Calculated properties

the reaction Ni(dmap)2(g) + 2 Al(CH3)3(g) → Ni(s) + 2 Al(dmap)(CH3)2(g) + C2H2(g) + 2 H2(g), dmap: 1-dimethylamino-2-propoxide by ωB97M(2) with measured sublimation enthalpies (remark: the same calculation in ωB97M-V missed its lab check) -> reaction enthalpy at 298 K -0.61 eV
reaction TiF₄(g) + 8 SiH₂I₂(g) → TiSi₂(s) + 4 SiI₄(g) + 2 SiF₂(g) + 8 H₂(g), per TiF₄ consumed by ωB97M-V with measured sublimation enthalpies and rev-vdW-DF2's formation energy of the solid (remark: this method missed its lab check) -> reaction enthalpy at 298 K 0.72 eV
reaction Ir(CH2CHCHCH2)Cp(g) + 4/3 O3(g) → Ir(s) + CpH(g) + 5/6 CH2CHCHCH2(g) + 2/3 CO2(g) + 4/3 O2(g) by CCSD(T) with measured sublimation enthalpies -> reaction enthalpy at 298 K -5.02 eV
reaction Al(C2H5)3(g) + 1/3 [CuCl]3(g) → Cu(s) + Al(C2H5)2Cl(g) + 1/2 C2H4(g) + 1/2 C2H6(g) by ωB97M(2) with measured sublimation enthalpies (remark: the same calculation in ωB97M-V missed its lab check) -> reaction enthalpy at 298 K -1.04 eV
reaction Ni(Me-amd)2(g) + 3 Al(CH3)3(g) → NiAl(s) + 2 Al(Me-amd)(CH3)2(g) + 5 CH3(g), Me-amd: N,N'-dimethylacetamidinate by ωB97M(2) with measured sublimation enthalpies and rev-vdW-DF2's formation energy of the solid (remark: the same calculation in ωB97M-V missed its lab check) -> reaction enthalpy at 298 K 4.09 eV
the reaction 5 MoO2Cl2(g) + 11/2 SiH3CH3(g) → Mo5Si3(s) + 5/2 SiCl4(g) + 11/2 CO(g) + 33/2 H2(g) + 9/4 O2(g) by CCSD(T) with measured sublimation enthalpies and rev-vdW-DF2's formation energy of the solid -> reaction enthalpy at 298 K 6.82 eV
reaction MoH2Cp2(g) + 13 O2(g) → Mo(s) + 10 CO2(g) + 6 H2O(g) by ωB97M-V with measured sublimation enthalpies (remark: this method missed its lab check) -> reaction enthalpy at 298 K -57.66 eV